{"formula": "amorphous Sn–Zn mixed oxide, Sn:Zn = 1:2 in at.%", "xc": "r²SCAN", "remark": "a learned potential made the glass; not checked against measurements", "P(CN = 4) for Sn [%]": 2, "P(CN = 5) for Sn [%]": 23, "P(CN = 6) for Sn [%]": 74}